First-principles data

We ran DFT-PBEsol on CrTiCN (R3m) (+2% biaxial strain in the (0001) plane) (remark: not the ground state) and found that its density of states within about 0.2 eV of the Fermi level is 0.653 states/eV per atom, its mean Fermi velocity is 2.759 10⁵ m/s, its spin polarisation near the Fermi level is 42.93 %, its largest spin moment on one atom is 1.886 μB, its energy relative to the unstrained cell is 9.316 meV/atom and its mean in-plane stress, positive in tension is 9.183 GPa.
When MoSn2Te6 (C2/m) is calculated with DFT-HSE06, the calculated band gap is 0.00 eV.